{"formula": "WC-type TaC", "xc": "PET-OMAD-S (machine-learned potential)", "elastic constant C44 [GPa]": 97.48}
{"formula": "GeSi3", "sg": "P3m1", "xc": "r²SCAN", "elastic constant C44 [GPa]": 52.09, "Poisson's ratio (Hill average)": 0.208, "longitudinal speed of sound in a polycrystal [km/s]": 7.534, "transverse speed of sound in a polycrystal [km/s]": 4.573, "elastic Debye temperature [K]": 547.8}